* free-standing HfO2 slab (parent phase: polar orthorhombic Pca21, orientation: (001), cation layers: 6), polar axis c, 1×2 cell, with 2 × (OH⁻ added on the positive face and H⁺ added on the negative face), doped with 2 Dy for Hf and 1 O vacancy per 52 Å² cell, dopants in the outermost cation layer at the polarization's positive face: PBEsol on r2SCAN+rVV10 geometries (remark: not checked against measurements; includes a lasting rearrangement of the host) solution energy (taking up bixbyite Dy2O3 and giving off monoclinic HfO2) -0.271 eV per Dy